First-principles data

1. Na7LiO4 [P-43m]: PBEsol+D3(BJ) (remark: doubtful: the cell and its end members may not have kept one structure) mixing energy relative to Li2O and Na2O in the Fm-3m structure 40.97 meV per atom